First-principles data

According to DFT-r2SCAN, C substituting for Si at the coincidence interface of Si-terminated CoSi2(111) with N-terminated wurtzite AlN(000-1) (substituting for Si 2.9 Å from the interface plane, one solute atom per 1.10 nm², matched at 9:13 surface cells, rotated by 13.9°, AlN strained by 0.7% and 0.7%) (remark: not checked against measurements; an idealized interface, with no sites tried inside the AlN; may depend strongly on the coverage; the solute relaxes over 1 Å off that site) has a segregation energy E_seg (zero: solute substituting in bulk CoSi₂, negative: bound) of -0.86 eV.
At the DFT-r2SCAN level, the Sn_Si substitutional defect at the coincidence-site-lattice interface of Si-terminated CoSi₂(111) and Ru(0001) (substituting on the most compressed Si site, solute coverage 1 atom/0.86 nm², coincidence of 7:13 surface cells, twist angle 5.2°, in-plane strain in Ru of 2% and 2%) (remark: not checked against measurements; an idealized interface, with no sites tried inside the Ru) shows a segregation energy E_seg (zero: solute substituting in bulk CoSi₂, negative: bound) of 0.48 eV.
At the DFT-PBEsol level, W substituting for Si at the Σ5 (310)[001] symmetric tilt grain boundary in fluorite CoSi2 (one solute atom per 0.89 nm²) (remark: not checked against measurements; the solute relaxes over 1 Å off that site) shows a segregation energy at the most stable site, relative to a substitutional site in bulk CoSi₂ (negative = favorable segregation) of -0.57 eV.
According to DFT-r2SCAN, Mn substituting for Si at the coincidence interface of Si-terminated CoSi2(111) with N-terminated WC-type TaN(0001) (substituting for Si 0.5 Å from the interface plane, one solute atom per 0.86 nm², matched at 7:12 surface cells, rotated by 10.9°, TaN strained by -2.2% and -2.2%) (remark: not checked against measurements; an idealized interface, with no sites tried inside the TaN; a lower structure may exist; the clean interface may be only metastable) has a segregation energy E_seg (zero: solute substituting in bulk CoSi₂, negative: bound) of -0.55 eV.